Within DFT-r2SCAN, Li2SnSe2Cl2 in R-3m is found to have a heat of formation of -1.33 eV atom⁻¹.
Within DFT-r2SCAN, B4 Mn1 Re1 in Pmmn is found to have a heat of formation of -0.31 eV atom⁻¹.
Within DFT-r2SCAN, RbHgZnF6 in F-43m is found to have a heat of formation of -2.11 eV atom⁻¹.
Ge1 Sb1 Se1 in P$\bar{3}$m1 was studied in r2SCAN+rVV10, where its heat of formation equals -0.10 eV atom⁻¹.
Within DFT-r2SCAN, Ru4AlSi3 in Im-3m is found to have a heat of formation of -0.72 eV atom⁻¹.
Al2TaO4N in Pnma was studied in DFT-r2SCAN, where its heat of formation equals -2.79 eV atom⁻¹.
Within DFT-HSE06, Ge3 Si1 in P3m1 is found to have a heat of formation of 0.03 eV atom⁻¹.
Li1 Mo2 Na1 O4 in C2/m was studied in r2SCAN+U, where its heat of formation equals -2.00 eV atom⁻¹.
As4 Cd1 Mg1 Si2 in I$\bar{4}$ was studied in DFT-r2SCAN, where its heat of formation equals -0.31 eV atom⁻¹.
Within HSEsol, Cd2AsP in P21/c is found to have a heat of formation of -0.11 eV atom⁻¹.
Cs1 Hg1 In1 Se3 in C2/c was studied in r2SCAN+rVV10, where its heat of formation equals -0.85 eV atom⁻¹.
Ga2 Hg1 Se2 in P$\bar{6}$m2 was studied in r2SCAN+rVV10, where its heat of formation equals -0.50 eV atom⁻¹.
Within r2SCAN+rVV10, Al2 Cu1 K1 Te4 in I$\bar{4}$ is found to have a heat of formation of -0.50 eV atom⁻¹.
Within r2SCAN+D4, C1 I2 Zr2 in R$\bar{3}$m is found to have a heat of formation of -1.06 eV atom⁻¹.
Al1 Co8 Ge8 Ta7 in F$\bar{4}$3m was studied in DFT-r2SCAN, where its heat of formation equals -0.39 eV atom⁻¹.
Within r2SCAN+U+rVV10, Cr1 Ni6 O8 in Cmmm is found to have a heat of formation of -1.36 eV atom⁻¹.
Within DFT-r2SCAN, ScIrSe3 in Pnma is found to have a heat of formation of -0.99 eV atom⁻¹.
erbium trichloride (ErCl$_{3}$) in C2/m was studied in r2SCAN+rVV10, where its heat of formation equals -2.67 eV atom⁻¹. When ErCl3 (monoclinic, C2/m) is measured, the formation enthalpy is -992.4 kJ/mol (298 K).
Within DFT-PBEsol, HfTi2Mo in F-43m is found to have a heat of formation of 0.05 eV atom⁻¹.
Within r2SCAN+U, Co3 Mn7 O11 in P2$_{1}$ is found to have a heat of formation of -1.70 eV atom⁻¹.
Within r2SCAN+rVV10, aluminium antimonide (AlSb) in P6$_{3}$mc is found to have a heat of formation of -0.23 eV atom⁻¹. When AlSb (zincblende, F-43m) is measured, the formation enthalpy is -50.2 kJ/mol (300 K).
Within r2SCAN+rVV10, Li2 Mg1 Se2 in P4$_{2}$/nmc is found to have a heat of formation of -1.38 eV atom⁻¹.
Within r2SCAN+U, wolframite-type MnMoO4 in P2/c is found to have a heat of formation of -2.07 eV atom⁻¹. In experiments on MnMoO4 (C2/m), the formation enthalpy is -2.058 eV/atom (298 K, solution calorimetry).
Within DFT-r2SCAN, Y8Pt8O27 in C2 is found to have a heat of formation of -2.23 eV atom⁻¹.
Within r2SCAN+rVV10, InGeS3 in P-31m is found to have a heat of formation of -0.57 eV atom⁻¹.
Within r2SCAN+U, Bi17W3O33 in P1 is found to have a heat of formation of -1.53 eV atom⁻¹.
LiCu2Si3P3S3 in P31 was studied in r2SCAN+rVV10, where its heat of formation equals -0.54 eV atom⁻¹.
Within DFT-HSE06, BaGe4O9 in P321 is found to have a heat of formation of -1.98 eV atom⁻¹.
Ag3 Cd3 Ga11 Te20 in R3 was studied in r2SCAN+rVV10, where its heat of formation equals -0.35 eV atom⁻¹.
Within optB86b-vdW, Ge2 Te3 in P$\bar{3}$1m is found to have a heat of formation of -0.03 eV atom⁻¹.
Al4 As1 Sb3 Te4 Zn4 in Pm was studied in r2SCAN+rVV10, where its heat of formation equals -0.41 eV atom⁻¹.
Within DFT-r2SCAN, Br4 F10 H4 Si3 Y4 in P$\bar{1}$ is found to have a heat of formation of -2.65 eV atom⁻¹.